First-principles data

O vacancy with extra H near the Ga-terminated GaAs(001)/Al2O3 interface, 0.1 Å into the amorphous Al2O3 from interface 1, the upper cation-terminated (001) face of GaAs against Al2O3 | HSE06 (remark: one site in one model; includes a wider rearrangement of the stack; a lower structure may be missing; not checked against measurements) | binding energy (positive if bound) relative to interstitial H 5.5 Å into the amorphous Al2O3 (Fermi level at the CBM of GaAs): 0.82 eV